First-principles data

DFT-PBEsol gives the band of the C-C stretch of CH bonded to two C and Hf (mixed with the bend of CH bonded to two C and Hf; the higher in wavenumber of 2 such; 4 modes per cell) at the reacting site before the step O-Hf(C5H5)2Cl* + H2O → O-Hf(C5H5)2(OH)* + HCl (earlier: HfCp2Cl2 binds at O-H and loses Cl as HCl) on α-cristobalite SiO₂(101) surface with 4.9 single silanol groups per nm² (1.6 nm² supercell) (remark: not checked against measurements; rough, from few k-points) an IR band intensity per simulation cell (sum over both field directions parallel to the surface) of 4.3 km/mol.